Simulation summary

Compound, Space group, System, Theory, Remark, ΔHf [eV/atom]
ordered AgIn0.5Ga0.5Se2, No. 40, -, PBE+D3(BJ), doubtful: it includes the strain energy of another functional's geometry, -0.30
HfSiGeO6, No. 3, -, TPSS, doubtful: it includes the strain energy of another functional's geometry, -2.55
HfTi2TaSi4, No. 47, -, GGA-PBE, -, -0.42
La2Cu2In, P4/mbm, -, MACE-MPA-0 (machine-learned potential), -, -0.35
KBi2TaO6, No. 99, -, GGA-PBE, -, -1.81
BaInSb, No. 109, -, GGA-PBEsol, -, -0.61
NbReS2Se2, No. 156, -, PET-OMat-S (machine-learned potential), doubtful: it includes the strain energy of another functional's geometry, -0.54
FeCoB2, No. 9, -, r²SCAN, doubtful: it includes the strain energy of another functional's geometry, -0.22
NaTlCl3, Fm-3m, -, rSCAN, -, -1.20
ordered W0.5Mo0.5O3, No. 35, starting from Cmm2 polymorph 1, SCAN, -, -2.19
NbW4, No. 166, -, GGA-PBEsol, -, -0.04
Ta6MnCoC8, C2/m, -, GGA-PBEsol, -, -0.26